DFT results

| Formula | Space group | Theory | Remark | Result |
|---|---|---|---|---|
| Pna21 ZnSiN2 (010) with an Im-3m Fe (110) overlayer | - | r2SCAN+rVV10 with HSE06 band edges | this method failed a lab check: a barrier's change between two metals on one substrate | Φ_Bn 2.09 eV; Φ_Bp 2.78 eV |
| HfN (100)–single-layer WSSe (Se side down) interface | - | r2SCAN+rVV10 with HSE06 band edges | this method failed a lab check: a barrier's change between two contacts, against spectra | Φ_Bn 0.349 eV; Φ_Bp 1.58 eV |
| Pm-3m BaNbO3(100) on Fm-3m Co(100) | - | r2SCAN+rVV10 | - | W_sep 2.49 J/m²; shortest distance across the interface 2.53 Å; interfacial contact potential -2.33 eV |
| Im-3 CoSb3 (110) with an Im-3m V (110) overlayer | - | r2SCAN+rVV10 | - | shortest distance across the interface 2.20 Å |
| P63mc AlN (10-10) with a Cmcm CrB (111) overlayer | - | r2SCAN+rVV10 with HSE06 band edges | this method failed a lab check: a barrier's change between two metals on one substrate | Φ_Bn 2.53 eV; Φ_Bp 3.12 eV |
| R-3 CaSnO3 (0001) with a P4/mmm TiAl (101) overlayer | - | r2SCAN+rVV10 with HSE06 band edges | this method failed a lab check: a barrier's change between two metals on one substrate | Φ_Bn -0.402 eV; Φ_Bp 5.21 eV |
| Gd3ZrO | Pm-3m | DFT (r2SCAN) | - | mass of Mg taken up in step 1 relative to initial sample mass 9.8 % |
| R-3m RbLaO2 (10-14) with a F-43m AlAs (110) overlayer | - | r2SCAN+rVV10 | - | W_sep 0.744 J/m²; shortest distance across the interface 1.74 Å; interface dipole 2.14 eV |
| Fm-3m TiN(100) on Fm-3m SrS(100) | - | r2SCAN+rVV10 | - | shortest distance across the interface 2.90 Å; interface dipole 0.872 eV |
| Fm-3m KF (100)/I4/mmm BaO2 (001) stack, fit 2 | - | r2SCAN+rVV10 with HSE06 band edges | - | VBO (KF relative to BaO2) -3.02 eV; CBO (KF relative to BaO2) 1.53 eV |
| HfNb2S3 | P-62m | DFT (r2SCAN) | - | theoretical electronic band gap 0.00 eV |
| Al0.125Ga0.875As/GaAs0.75Sb0.25 on GaAs(001) | - | HSE06 + spin-orbit coupling | - | CBO (GaAs0.75Sb0.25 relative to Al0.125Ga0.875As) -0.0407 eV; VBO (Al0.125Ga0.875As relative to GaAs0.75Sb0.25) -0.457 eV; theoretical band gap of Al0.125Ga0.875As 1.44 eV; theoretical band gap of GaAs0.75Sb0.25 0.941 eV |
| F-43m BAs (110) with a Cmcm TaB (010) overlayer | - | r2SCAN+rVV10 | - | shortest distance across the interface 2.29 Å; interface dipole -0.848 eV |
| P-3m1 BaMg2Bi2 (0001) with a P-3m1 SrMg2Bi2 (0001) overlayer, fit 2 | - | r2SCAN+rVV10 | - | W_sep 1.24 J/m²; shortest distance across the interface 2.95 Å; interface dipole 0.0192 eV |
| vertical HfS2/Mo0.25W0.75Se2 heterostructure of monolayers | - | r2SCAN+rVV10 with HSE06 band edges | this method failed a lab check: barrier for holes | VBO (Mo0.25W0.75Se2 relative to HfS2) 1.50 eV |
| Pn-3m Cu2O (111) with a P63/mmc Ti (0001) overlayer | - | r2SCAN+rVV10 | this method failed a lab check: work of separation | W_sep 5.60 J/m² |
| ScB3 | Pmma | DFT (r2SCAN) | - | density 3.44 g/cc; decomposition energy ΔE_d (compound minus competing phases) 62 meV atom⁻¹; cohesive energy 6.27 eV atom⁻¹; total density of states (TDOS) at E_F 0.18 per eV per atom |
| stack of two ZrGeTe monolayers | - | r2SCAN+rVV10 | this method failed a lab check: work of separation | work of separation W_sep 0.478 J/m² |
| Na2FeAlO4 | P21 | r2SCAN+U | - | mean atomic volume 12.9 Å³/atom |
| C2/m AlNbO4 (20-1) with an I4/m Hf5Te4 (110) overlayer | - | r2SCAN+rVV10 with HSE06 band edges | this method failed a lab check: a barrier's change between two metals on one substrate | Φ_Bn 1.67 eV; Φ_Bp 3.44 eV |
| P-3m1 La2O2S (0001) with a Fm-3m LiF (100) overlayer, fit 2 | - | r2SCAN+rVV10 | - | W_sep 0.446 J/m²; shortest distance across the interface 1.98 Å; interface dipole -0.163 eV |
| P63/m Si3N4 (11-20) with a P42/mnm MgF2 (110) overlayer | - | r2SCAN+rVV10 | - | W_sep 1.59 J/m²; shortest distance across the interface 1.71 Å; interface dipole -0.363 eV |
| AlZnHf6 | Fm-3m | DFT (r2SCAN) | - | density 12.15 g/cc; decomposition energy ΔE_d (compound minus competing phases) 41 meV atom⁻¹; cohesive energy 5.62 eV atom⁻¹; total density of states (TDOS) at E_F 0.85 per eV per atom |
| P-6m2 NbN(10-12) on Pnma SrSnO3(010), fit 2 | - | r2SCAN+rVV10 | - | shortest distance across the interface 2.01 Å; interface dipole 0.671 eV |